Simulation summary

| compound | symmetry | system | functional | remark | result |
|---|---|---|---|---|---|
| a regular Si-Si bond with added H and Cl near the interface of Si4O5N2 on Si(001) | - | 1.0 Å into the Si from interface 1 | HSE | one site in one model; one charge is only metastable; the defect moves or rebonds away from this site; this method missed its lab check | E_t − E_v (0/-2), Si 1.88 eV |
| the reactant complex of the gas-phase abstraction Pt(MeCp)(CH3)3 + F → Pt(MeCp)(CH2)(CH3)2 + HF | - | doublet | ωB97X-D3(BJ) | - | r(C–H) of the scissile bond 1.10 Å; MBO of the C–H bond that breaks in the reaction 0.95; F-H internuclear distance for the bond formed in going from reactants to products 2.51 Å; fluorine-hydrogen bond order from Mayer analysis for the bond that the reaction forms 0.00 |
| gas-phase oxidative addition Rh(MeCp) + SiHCl3 → RhH(SiCl3)(MeCp) | - | - | ωB97X-D3(BJ) | an atom bridges the metal and another atom in the product | reaction entropy ΔS_r (298 K, 1 bar) -188.3 J/(mol K); ΔZPE of reaction 5.4 kJ mol⁻¹ |
| beta-gallium oxide | - | N_O-Cl_O associate, charge +1, spin 1/2, on the O site with 3 Ga at a mean 1.91 Å and the O site with 3 Ga at a mean 1.87 Å, about C1 symmetry, nucleus: Ga with 3 O at 1.83 to 1.86 Å and 1 N at 1.90 Å, 1.9 Å from the atom with the most spin | r2SCAN on HSE06 geometries | - | e²qQ/h for ⁶⁹Ga 13.7 MHz; spin density integrated over the atom's Voronoi cell -0.004 electrons |
| cubic gallium arsenide | - | Pt_Ga, charge +1, spin 1, about Cs symmetry, nucleus: As with 4 Ga at 2.45 to 2.46 Å, 6.2 Å from the atom with the most spin, mean of 2 alike, the lower in isotropic coupling's size of 2 such | HSE | the ground state is unsure; sensitive to the k-mesh; the isotropic part lacks core polarization; in a test radical the isotropic part was over 25% off the all-electron value | A_iso(⁷⁵As) 11.9 MHz; ⁷⁵As anisotropic HFCC (A∥ − A_iso)/2 7.39 MHz |
| orthorhombic zirconium disilicide | Cmcm | diffusion of interstitial Be, cell edges c, a, b in order of increasing length | optB86b-vdW on r2SCAN geometries | not checked against measurements | migration energy in the (010) plane 2.23 eV; upper limit on the migration energy for diffusion in all three dimensions 3.33 eV; transition-state solution energy of Be, highest saddle, vs. elemental bulk Be 3.15 eV |
| gaseous WO(OH)2 | - | name: dihydroxooxotungsten | binary-encounter-Bethe (BEB) theory on G0W0 levels//ωB97X-D3(BJ) | not checked against measurements | σ_ion (total, electron impact, 8 eV) 0.0695 Å²; σ_ion (total, electron impact, 10 eV) 0.561 Å²; σ_ion (total, electron impact, 12 eV) 1.01 Å²; σ_ion (total, electron impact, 15 eV) 2.10 Å²; σ_ion (total, electron impact, 20 eV) 4.30 Å²; σ_ion (total, electron impact, 30 eV) 7.37 Å² |
| hexagonal aluminum nitride(10-11) | P6_3mc | wurtzite, relaxed 1×1 slab of 18.9 Å, separated between atomic planes 0.39 Å apart, Al-outermost on both sides, N atom 1.11 Å below the outermost atom of one of the two faces | r²SCAN | may depend on the slab's thickness | outward relaxation relative to the bulk-terminated position 0.02 Å; in-plane displacement from the bulk position 0.08 Å; Bader effective charge Q -2.40 e; d_min(N-Al) 1.852 Å; site-resolved magnetic moment 0.02 μ_B |
| a-SiOₓ, x = 1.5, with a single Ni interstitial | - | +2 charge state, Fermi level at the middle of the gap, averaged over supercells using the most stable site in each | r2SCAN+rVV10 on r2SCAN geometries | not checked against measurements; the glass is a bond-switching model | E_sol (ref. bulk Ni) 4.80 eV; E_sol (ref. free Ni atom) -0.05 eV |
| the reaction AlH2(Cp)* → AlH2* + (Cp)* on Al/Ir-terminated IrAl(110) | - | - | harmonic transition-state theory on rev-vdW-DF2 | this method missed its lab check on barriers; a bond is so stretched that an adsorbate may be little more than its pieces; an adsorbate's ring lies on the surface, and has nearly left its metal; the barrier may be far too high, as the path may not begin at the reactant's lowest pose | log10 of the rate constant of the forward reaction in s⁻¹ at 200 °C -4.5; log10 of the rate constant of the forward reaction in s⁻¹ at 300 °C -1.5; log10 of the rate constant of the forward reaction in s⁻¹ at 400 °C 0.6 |
| amorphous ternary oxide containing indium and zinc in a mole ratio of 1 to 3 | - | O atom (bonded to 1 In and 3 Zn; 3.14 Å from the defect) at an O vacancy holding one H (charge -1; as H on metal; the missing O was bonded to 1 In and 3 Zn; nearest metals In at 1.7 Å, Zn at 1.9 Å, Zn at 2.0 Å, Zn at 2.2 Å and Zn at 3.1 Å) | r²SCAN | not checked against measurements; a learned potential made the glass; it may ionize in a larger cell; metals trap two of the electrons, and in HSE06 such forms are almost never as stable as charge +1; without the cell's charged background, about 0.2 eV higher per unit of positive charge; with the core hole its sign may differ | initial-state oxygen 1s core-electron binding energy minus its mean value in the film without defects -0.04 eV; initial-state oxygen 1s core-electron binding energy minus that of the same atom without the defect -0.01 eV |
| polar orthorhombic (Pca21) HfO2 with Sr on 3.12% of the cation sites and W on 3.12% of the cation sites | - | stress-free, one quasi-random Hf30SrWO64 cell | GGA-PBEsol | not checked against measurements | direction-averaged optical permittivity 5.20 |